CdHg2S2Se4Zn3 (space group P1, triclinic) was studied in DFT-LDA (remark: doubtful: it includes the strain energy of another functional's geometry), where its energy relative to the composition-weighted average of HgZn2SSe2 and HgCd2SSe2 in their Cm forms equals 2.355 meV atom⁻¹.